DFT results

MgZnHg6SeSTe6 (R3m, #160) (+1.5% isotropic strain within the (0001) plane) was studied in PET-OMat-S+D3(BJ) (machine-learned potential), where its V/N equals 32.4 Å³/atom.